MgHf$_2$Ni$_4$Al (P$\bar{3}$m1) by mBEEF → density of states within about 0.2 eV of the Fermi level 0.601 states/eV per atom